DFT results

[HISS] tetragonal strontium titanate in I4/mcm, Cr(Ti), total magnetic moment 1 μB for q = +1 and 2 μB for q = 0 (remark: depends on the cell's size; may include a distortion of the host itself; this method missed its lab check): ε(0/+1) − Ev = 0.88 eV, Ec − ε(0/+1) = 3.18 eV
[DD-RSH-CAM] bromellite (beryllium oxide), Er(Be) (remark: the host's gap may be too wide; this method missed its lab check; 4f levels left out): ε(-1/0) − Ev = 9.63 eV, Ec − ε(-1/0) = 2.04 eV
[r²SCAN] monoclinic ZrO2 in P21/c, Nb on Zr's site, net spin 1 μB at charge 0 and 2 μB at charge -1 (remark: this method missed its lab check): ε(-1/0) − Ev = 3.71 eV, Ec − ε(-1/0) = 0.44 eV
[DD-r2SCAN] monoclinic hafnium oxide, (Hᵢ–S(O)) defect complex, at the O site with 3 Hf neighbors (average distance 2.08 Å), spin moment 1 μB in the 0 charge state and 0 μB in the -1 charge state (remark: one charge is never the lowest (negative U)): ε(-1/0) − Ev = 3.25 eV, Ec − ε(-1/0) = 3.33 eV
[HSEsol] hafnon (hafnium silicate), (F(O)–B(Si)) defect complex, minimum-energy configuration at every charge state (remark: not checked against measurements): ε(0/+1) − Ev = 0.28 eV, shift per unit pressure of the (+1/0) defect level measured from the valence band edge, ET − EV = -10 meV/GPa, linear pressure coefficient of E_CBM − ε(+1/0) = 32 meV/GPa
[HSE06] ordered Hf₀.₅Zr₀.₅O₂ in Pc, (V(O)–Si(Hf)) defect complex, O site, CN = 2 Hf + 1 Zr, ⟨d⟩ = 2.11 Å, M = 1 μB (q = -1) and 0 μB (q = -2) (remark: it has rearranged away from the named sites): ε(-2/-1) − Ev = 4.80 eV, Ec − ε(-2/-1) = 0.82 eV
[DD-RSH-CAM] tetragonal ordered Mg₀.₅Zn₀.₅Se in P4̄m2, Rh(Zn), alloy with ordered site occupancies (remark: less sure for a partly filled d or f shell): ε(0/+1) − Ev = 0.48 eV, Ec − ε(0/+1) = 3.27 eV, ε(-1/0) − Ev = 2.64 eV, Ec − ε(-1/0) = 1.11 eV
[HISS] wurtzite aluminum nitride, (Hᵢ–Ti(Al)) defect complex, net spin moment: 0 μB for charge +2, 1 μB for charge +1, metastable defect configuration for charge +1 (remark: one charge is never the lowest (negative U); the pair isn't bound at some charges; this method missed its lab check): ε(+1/+2) − Ev = 3.17 eV, Ec − ε(+1/+2) = 3.44 eV
[r2SCAN+rVV10 with HSE06 band edges] 2H-molybdenum diselenide, Ni(Mo) (remark: less sure for a partly filled d or f shell; a charge may not be stable; this method missed its lab check): ε(-2/-1) − Ev = 1.16 eV, Ec − ε(-2/-1) = 0.23 eV
[HSE06] triclinic ordered GeSe₀.₇₅S₀.₂₅ in P1̄, Pt(Ge), chemically ordered alloy, 2i lattice site, coordination shell of 1 S and 2 Se with mean radius 2.53 Å (remark: spin-orbit coupling matters here, and is left out; less sure for a partly filled d or f shell; a charge may not be stable): ε(0/+1) − Ev = 0.11 eV, Ec − ε(0/+1) = 1.36 eV
[r²SCAN] wurtzite GaN in P63mc, Li on Ga's site next to Mg on Ga's site, in its lowest form at each charge (remark: the pair may not be bound; not checked against measurements): ε(-3/-2) − Ev = 1.47 eV, shift per unit pressure of the (-2/-3) defect level measured from the valence band edge, ET − EV = 3 meV/GPa, linear pressure coefficient of E_CBM − ε(-2/-3) = 33 meV/GPa
[DD-RSH-CAM] rhombohedral yttrium oxyfluoride, Ba(Y) (remark: the host's gap may be too wide; this method missed its lab check): ε(+2/+3) − Ev = 1.63 eV, Ec − ε(+2/+3) = 6.89 eV, ε(+1/+2) − Ev = 1.94 eV, Ec − ε(+1/+2) = 6.59 eV, ε(-1/+1) − Ev = 2.71 eV, Ec − ε(-1/+1) = 5.82 eV